Computed values

[r2SCAN+U] FeKCs2F6 (Fm-3m): formation energy = -3.0 eV per atom
[r²SCAN] InPd5Sc3 (P63/mcm): formation energy = -0.8 eV per atom
[r²SCAN] Ni2NbTi (P4/mmm): formation energy = -0.2 eV per atom
[r²SCAN] HfSn(PO4)2 (C2/m): formation energy = -2.6 eV per atom
[r²SCAN] Gd4N2Se2S (C2/m): formation energy = -2.1 eV per atom
[r2SCAN+rVV10] RbK3Th2Te6 (C2/m): formation energy = -1.4 eV per atom
[r²SCAN] Ni9ZnSn2 (P4/mmm): formation energy = -0.1 eV per atom
[r²SCAN] PtPd2Ge2 (Cmc21): formation energy = -0.4 eV per atom
[r²SCAN] GdYCu2O2S2 (P4mm): formation energy = -2.2 eV per atom
[r2SCAN+rVV10] NiY4Te3 (Cmmm): formation energy = -1.2 eV per atom
[r²SCAN] rhombohedral TaAgO3 (R3c): formation energy = -2.2 eV per atom
[r2SCAN+U] Fe4MnBi5O15 (P1): formation energy = -1.6 eV per atom
[r2SCAN+rVV10] C16H12Cl2N2S3 (C2/c): formation energy = 0.0 eV per atom
[r²SCAN] CuNiZr4 (I422): formation energy = -0.2 eV per atom
[r2SCAN+rVV10] Ag3Br2Cl4 (C2/m): formation energy = -0.4 eV per atom
[r²SCAN] CaMg3Zn3 (P21/m): formation energy = -0.1 eV per atom
[r²SCAN] GaRh3Y2Si4 (P-4m2): formation energy = -1.0 eV per atom
[r2SCAN+rVV10] C14H8O3 (P21212): formation energy = -0.2 eV per atom
[r²SCAN] Au3Pd3Zr2 (R32): formation energy = -0.7 eV per atom
[r²SCAN] Hf2TiNi4Sb4 (I-42m): formation energy = -0.6 eV per atom
[r²SCAN] LaRh4Bi (F-43m): formation energy = -0.4 eV per atom
[r2SCAN+rVV10] Sn2InTe3 (Immm): formation energy = -0.3 eV per atom
[r²SCAN] Zn3RuHf4 (P4/mmm): formation energy = -0.4 eV per atom
[r²SCAN] Zr2V3Ru (P63/mmc): formation energy = -0.3 eV per atom